Relaxed structures from a DFT study of the aqueous cleavage of the Si-O bond of SiF3-OPO(OH)2 (a cluster model of phosphosilicate glass) by acid hydrolysis with H3O⁺; 3 further explicit waters

They can include metastable forms and fragments. Learned potentials proposed many of the starting structures.

An intermediate (3 F, 11 H, 8 O, 1 P and 1 Si atoms, charge +1, singlet), relaxed in B3LYP-D4 in a continuum of water:
24
pbc="F F F"
O 1.848 -1.152 -1.647
P 2.106 -0.931 -0.132
O 3.651 -0.876 0.08
O 1.701 -2.142 0.717
O 1.429 0.363 0.282
Si 0.259 1.214 1.301
F -0.903 2.029 2.158
F 0.328 0.037 2.408
F 1.302 2.441 1.429
O -3.099 2.117 -0.106
O -0.828 1.137 -0.012
O -0.337 0.089 -2.346
O -0.754 -2.611 0.906
H 4.133 -0.199 -0.43
H -0.615 0.727 -0.916
H -3.668 1.802 0.617
H -0.978 -3.552 0.814
H 1.011 -0.71 -2.008
H -1.804 1.574 -0.005
H -0.225 0.76 -3.041
H 0.678 -2.364 0.806
H -1.064 -0.485 -2.645
H -3.079 3.084 -0.012
H -1.091 -2.35 1.78
